Crystal & Space group & System & Theory & Remark & Result & lab value \\
\hline
CdSc4Sb4Se & R3m & on the lattice of CdAl4Sb4Se & DFT-LDA & - & theoretical band gap 0.81 eV & - \\
84R-SiC & - & - & r2SCAN meta-GGA & - & formation enthalpy -0.36 eV/atom & SiC (β, cubic, F-43m): formation enthalpy -65.3 kJ/mol (298 K) \\
Bi$_6$S$_2$Te$_7$ & C2/m, No. 12 & -4.5% (100) biaxial strain & HSE06+D3(BJ) & - & theoretical E$_g$ (direct) 1.058 eV & - \\
BaSrLaBiO$_6$ & Cm, No. 8 & with the lattice vectors of BaSrLaTaO$_6$ & r2SCAN meta-GGA & - & theoretical E$_g$ (direct) 2.958 eV & - \\
ordered Al$_{0.5}$In$_{0.5}$N & P3m1, No. 156 & - & DFT-LDA & - & elastic constant C$_{13}$ 99.02 GPa; elastic constant C$_{33}$ 351.7 GPa; elastic constant C$_{44}$ 65.33 GPa; Poisson's ratio (Voigt–Reuss–Hill average) 0.295; Vickers hardness H$_V$ from an empirical formula 12.00 GPa; longitudinal wave velocity of the polycrystalline aggregate 7.008 km/s & - \\
K$_2$PbTa$_2$O$_7$ & I4/mmm, No. 139 & - & HSE06 hybrid DFT & - & theoretical E$_g$ (direct) 4.324 eV; harmonic average of the effective mass of holes over crystal directions 0.882 m₀ & - \\
Sr$_2$PtAl & R3m, No. 160 & +2.4% (0001) biaxial strain & HSE06 hybrid DFT & - & V/N 35.2 Å^3/atom & - \\
CuAgB$_2$Se$_4$ & I$\bar{4}$, No. 82 & +1.5% biaxial strain in (001), no Poisson relaxation & r2SCAN meta-GGA & - & theoretical E$_g$ (direct) 1.879 eV & - \\
ordered Si$_{0.5}$Sn$_{0.5}$ & P3m1, No. 156 & -1.5% (0001) biaxial strain & r2SCAN meta-GGA & - & perpendicular strain ε$_⊥$ along the (0001) normal 0.604 % & - \\
TaPt$_2$Al$_5$ & I4/mmm, No. 139 & - & EAM (force field) & doubtful: it relaxed to a cell whose proportions differ from the given one's by over 8% & lowest zone-center optical phonon frequency (negative if imaginary) 61.04 cm-1 & - \\
Mg$_3$Hg$_3$Se$_5$Te & P3m1, No. 156 & - & SG4 & - & theoretical band gap 0.00 eV & - \\
Cu3Ga2 & P-3m1 & - & PET-MAD-S 1.6 (machine-learned potential) & - & formation enthalpy -0.06 eV/atom & - \\
VRe & Imma, No. 74 & - & DFT (PBEsol) & - & speed of sound (shear waves, polycrystal) 3.224 km/s; Debye temperature derived from elastic moduli 448.3 K & - \\
Nb$_5$Pb & Cmmm, No. 65 & -0.5% (010) biaxial strain & MACE-MPA-0 (machine-learned potential) & - & energy difference ΔE with respect to the unstrained lattice 0.752 meV/atom; average in-plane normal stress (+ tensile, − compressive) -1.270 GPa & - \\
AgHg$_2$GaTe$_4$ & I$\bar{4}$2m, No. 121 & -0.75% (001) biaxial strain & PBEsol+D3(BJ) & - & energy difference ΔE with respect to the unstrained lattice 0.217 meV/atom; average in-plane normal stress (+ tensile, − compressive) -0.381 GPa & - \\
Zn$_3$Pb$_5$S$_8$ & Pm, No. 6 & - & DFT (PBEsol) & - & formation enthalpy -0.50 eV/atom & - \\
delta-Pd$_2$Al$_3$ & - & uniaxially strained by +2% along [1$\bar{1}$00], zero transverse strain & rSCAN & - & DOS near E$_F$ (about ±0.2 eV) 0.220 states/eV per atom & - \\
Sc$_5$FeAg$_4$ & P4/mmm, No. 123 & - & PET-OMat-S (machine-learned potential) & - & polycrystalline shear modulus in the Voigt-Reuss-Hill approximation 32.81 GPa; VRH Young's modulus 87.09 GPa; elastic constant C$_{11}$ 120.5 GPa; elastic constant C$_{12}$ 61.15 GPa; elastic constant C$_{13}$ 71.11 GPa; elastic constant C$_{33}$ 108.0 GPa & - \\
ilmenite-type ZnTiO3 & R-3 & - & HSEsol & - & theoretical E$_g$ (direct) 4.789 eV & band gap 3.1 eV \\
Rh$_7$Ag & Fm$\bar{3}$m, No. 225 & - & GFN1-xTB (tight binding) & - & polycrystalline shear modulus in the Voigt-Reuss-Hill approximation 47.41 GPa; VRH Young's modulus 130.8 GPa; elastic constant C$_{11}$ 251.4 GPa; elastic constant C$_{12}$ 146.2 GPa; elastic constant C$_{44}$ 44.22 GPa; Poisson's ratio (Voigt–Reuss–Hill average) 0.380 & - \\
Zr$_2$NbSb & P4/mmm, No. 123 & - & BLYP & doubtful: it includes the strain energy of another functional's geometry & formation enthalpy -0.25 eV/atom & - \\
pyrochlore Ca$_2$Ta$_2$O$_7$ & - & - & MACE-MPA-0 (machine-learned potential) & - & bulk modulus 144 GPa & - \\
PbNb$_6$Se$_{16}$ & Amm2, No. 38 & - & SevenNet-l3i5 (machine-learned potential) & without LO-TO splitting & ω$_{max}$(Γ) 256 cm-1 & - \\
Mn$_2$CoGe & P4/mmm, No. 123 & -1.5% (001) biaxial strain & HSE06 hybrid DFT & doubtful: it relaxed to a cell whose proportions differ from the given one's by over 8% & V/N 14.6 Å^3/atom & - \\